First-principles data

compound	space group	case	theory	result
LiLaTiNbO6	F-43m	-	DFT (PBEsol)	density 5.312 g/cm³; mean distance to the nearest neighbour 2.107 Å; lattice constant a 7.821 Å; mean distance from the Li site to its 12 nearest neighbours 2.765 Å
Ga2AlInO6	R3	-1% biaxial strain in the (0001) plane	DFT (PBE)	volume 10.3 Å³ per atom
CuVO2F2	P2_1/c	-	PBE+U	lattice constant a 7.119 Å; lattice constant b 5.217 Å; lattice constant c 7.228 Å; β of the conventional cell 101.9 °
W3MoO8	P-6m2	-	DFT (PBEsol)	hole mass (harmonic mean over directions) 0.473 m_e